compound	space group	case	functional	remark	result
MoTiSe2Te2	P3m1, No. 156	phosphorus substitutional on selenium (PSe) (next to 3 Ti), 1 in 8	r2SCAN+D3(BJ)	-	density of states within about 0.4 eV of the Fermi level 0.300 states/eV per atom
PdAu3	Fm-3m, No. 225	-	MS2	-	density of states within about 0.4 eV of the Fermi level 0.341 states/eV per atom
Si2CGe	R3m, No. 160	-	DFT-r2SCAN	-	density of states within about 0.4 eV of the Fermi level 0.163 states/eV per atom
TiSe2	-	bismuth substitutional on titanium (BiTi) in a sheet, 14.3% Bi	r2SCAN+rVV10	-	density of states within about 0.4 eV of the Fermi level 0.175 states/eV per atom
V2CoNiSi2	P-4m2, No. 115	neutral vacant cobalt site (Va(Co)), 24-atom cell	DFT-PBE	doubtful	density of states within about 0.4 eV of the Fermi level 0.667 states/eV per atom
Ni4Al3Sn	Im-3m, No. 229	neutral vacant tin site (VSn), 32-atom cell	LAK	-	density of states within about 0.4 eV of the Fermi level 0.461 states/eV per atom
ordered Zr0.25Ti0.75Si2	C222, No. 21	neutral vacant titanium site (VTi) (10-fold site), 36-atom cell	revPBE	-	density of states within about 0.4 eV of the Fermi level 0.405 states/eV per atom
A15 Mo3Si	-	tungsten substitutional on molybdenum (WMo), 16.7% W	DFT-PBEsol	-	density of states within about 0.4 eV of the Fermi level 0.472 states/eV per atom
Pt3PdSi2	C222, No. 21	neutral vacant platinum site (VPt) (site 2 of 3), 24-atom cell	TPSS	-	density of states within about 0.4 eV of the Fermi level 0.343 states/eV per atom
NbMoN2	Pmm2, No. 25	-	PW91	-	density of states within about 0.4 eV of the Fermi level 0.398 states/eV per atom
AgAu2	Immm, No. 71	gallium substitutional on gold (GaAu), 25% Ga	PBE+D3(BJ)	-	density of states within about 0.4 eV of the Fermi level 0.287 states/eV per atom
ordered WSe0.5Te1.5	Pm, No. 6	niobium substitutional on tungsten (NbW) (site 2 of 4), 25% Nb	optB86b-vdW	-	density of states within about 0.4 eV of the Fermi level 0.356 states/eV per atom
W2ReO9	Cmmm, No. 65	phosphorus substitutional on oxygen (PO) (site 1 of 4), 1 in 18	DFT-PBEsol	-	density of states within about 0.4 eV of the Fermi level 0.076 states/eV per atom
Pt3SeS5	P3m1, No. 156	neutral sulfur antisite on the selenium site (SSe), 36-atom cell	r2SCAN+rVV10	-	density of states within about 0.4 eV of the Fermi level 0.106 states/eV per atom
HfMoWTiO8	Pmmm, No. 47	-	DFT-PBEsol	-	density of states within about 0.4 eV of the Fermi level 0.516 states/eV per atom; spin polarisation near the Fermi level 28.03 %; largest spin moment on one atom 1.232 μB
MgSe2	P63/mmc, No. 194	-	DFT-PBEsol	-	density of states within about 0.4 eV of the Fermi level 0.159 states/eV per atom